First-principles data

C-for-Si substitution at the Σ11 (113)[1-10] symmetric tilt grain boundary in cubic fluorite-type CoSi<sub>2</sub>, 0.94 nm² per solute atom / PBEsol (remark: not checked against measurements) / lowest segregation energy, referenced to a substitutional site in bulk CoSi<sub>2</sub> (negative values favour segregation): -1.26 eV